Formula  Space group  Method  Computed band gap [eV]
orthorhombic LaBiGa2O6  Cmc21  DD-RSH-CAM with spin-orbit coupling  5.05
monoclinic Sr23SiO24  Pm  r2SCAN  1.39
cubic Mg17Zn12  I-43m  r2SCAN  0.00
orthorhombic ZnBe2O3  Cmc21  r2SCAN  4.49